Formula & Space group & Case & Functional & Remark & Vacuum work function [eV] \\
\hline
FeSb2 & - & (010)-cut slab, approximately 13 Å thick, with As on the outermost Sb sites & PBEsol & - & 4.62 \\
Mn3Sn & P63/mmc & (0001) surface, 4.2 Å film & PBEsol & - & 4.53 \\
orthorhombic TaW3 & Cmmm & (010) slab, 9.0 Å thick film & rev-vdW-DF2 & - & 5.00 \\
hexagonal CaEu & P-6m2 & (11-20) slab, 7.8 Å thick film & PBE & - & 2.63 \\
tetragonal Ti2NbN3 & I4/mmm & (001) slab, 19.2 Å thick film & PBE & - & 3.18 \\
orthorhombic Cu3Al & Pmmn & (100) slab, 6.4 Å thick film & PBE & - & 4.73 \\
tetragonal ZrGa3 & I4/mmm & (100) slab, 5.8 Å thick film & PBEsol & - & 4.16 \\
tetragonal Ta2TiC3 & I4/mmm & (110) slab, 8.8 Å thick film & r2SCAN & doubtful & 3.56 \\
cubic AuGa2 & Fm-3m & (111) slab, 7.0 Å thick film & r2SCAN & - & 4.28 \\
trigonal Hf2TiN3 & P-3m1 & (10-10) slab, 10.9 Å thick film & PBE & - & 3.97 \\
trigonal Pt2SSeTe2 & P3m1 & (11-20) slab, 5.8 Å thick film & PBEsol & - & 5.12 \\
tetragonal BaAg2As2 & I4/mmm & (100) slab, 4.5 Å thick film & PBEsol & doubtful & 3.01 \\
tetragonal Ag2NiSn & P4/nmm & (100) slab, 4.2 Å thick film & WC & - & 4.31 \\
monoclinic FeVSi2 & P2_1 & (100) slab, 4.6 Å thick film & PBEsol & doubtful & 4.63 \\
hexagonal HfRe2 & P6_3/mmc & (10-10) slab, 13.6 Å thick film & r2SCAN & - & 4.07 \\
tetragonal ordered Hf0.5Zr0.5N & P4/mmm & (110) slab, 4.6 Å thick film & LDA & - & 2.45 \\